ωB97M-V//ωB97X-D3(BJ) predicts that electron-impact cracking of PF$_{2}$Cl gas to PF$_{2}$⁺ + Cl + 2e⁻ (remark: not checked against measurements) has a thermochemical threshold at 0 K of 12.48 eV. rev-vdW-DF2//r²SCAN+rVV10 gives the reaction HfCl4 → HfCl3* + Cl* at a full inhibitor layer of ethanol (bound by EtOH → C2H5O* + ½ H2; 4.7 per nm²) on bare Cu(111) slab (supercell area of 1.48 nm²) (remark: not checked against measurements; includes a rearrangement of the surface; the inhibitors move aside, over an unknown barrier; the top may be a constrained point on the way into the layer) an E$_{TS}$ − E(separated reactants) of 0.18 eV and an E$_{TS}$(inhibited) − E$_{TS}$(uninhibited), each at its best site of 0.82 eV. PBEsol ΔSCF on r²SCAN+rVV10 geometries predicts that a Hf atom (in Cl3Hf; bonded to 3 Cl, and to 3 O of the surface) of reacted HfCl4 (split into Cl3Hf (on Hf and O) and Cl (on Hf)) on hydroxylated monoclinic HfO$_{2}$ ($\bar{1}$11) facet with 2.3 terminal OH and 2.3 μ-OH groups per nm² (coverage = 0.76/nm2) (remark: its lab check passed, but had no case like this; its calibration, in a metal, may not carry over; other products may be lower; less sure for a transition metal in a compound) has an E$_{B}$(Hf 4f7/2) (adsorbate-free surface E$_{vac}$ = 0, calibrated to one experimental line) of 21.52 eV. r2SCAN predicts that wurtzite Al0.75Sc0.25N with P on 4.17% of the anion sites (stress-free, one quasi-random Al36Sc12P2N46 cell) has a static dielectric constant perpendicular to c at fixed strain of 9.62 and an ε$_{33}$^S (static) of 12.50.